First-principles data

According to HSE06, monoclinic Au$_{2}$AgNa$_{3}$C$_{6}$ (C2/m, no. 12) (remark: doubtful: it includes the strain energy of another functional's geometry) has an energy of mixing from NaAgC2 and NaAuC2 in the P4/mmm structure of -2.076 meV/atom.